DFT results

[r2SCAN+rVV10//rev-vdW-DF2] HCOO adsorbed on Ru(0001) with a precoverage of 5.9 CO nm⁻², slab area 1.02 × 10⁻¹⁴ cm² per cell (remark: the same calculation in rev-vdW-DF2 missed its lab check on clean surfaces): E_form (ref. H2O(g), CH4(g), H2(g)) = 0.71 eV, change in adsorption energy relative to the clean surface (positive = weaker binding) = -0.02 eV